Calculated properties

We ran PBEsol on the SnS monolayer (SnS structure type) (in a form with no polar shift, on the polar form's lattice) (remark: not checked against measurements) and found that its relative energy E$_{rel}$ with the polar configuration as reference is 2.20 meV per 4-atom cell.

When 2D SnSe (monolayer, SnS prototype) (in a form with the polar displacement along the diagonal, on its own relaxed lattice) is calculated with r²SCAN+rVV10 (remark: not checked against measurements), the relative energy E$_{rel}$ with the polar configuration as reference is 15.59 meV per 4-atom cell.

When an SnS-type monolayer of SnTe (at -2% strain along the zigzag axis with the other axis held, in a form with no polar shift, on the polar form's lattice) is calculated with r2SCAN (remark: not checked against measurements), the relative energy E$_{rel}$ with the polar configuration as reference is 31.93 meV per 4-atom cell.

We ran r2SCAN on 2D GeSe (monolayer, SnS prototype) (at +4% strain along the zigzag axis with the other axis held, in a form with the polar displacement turned along the zigzag axis, on the polar form's lattice) (remark: not checked against measurements) and found that its relative energy E$_{rel}$ with the polar configuration as reference is 633.82 meV per 4-atom cell.